Computed values

With PBE, we obtain for CsCl-type LaAg a ΔEf of -0.3 eV atom⁻¹.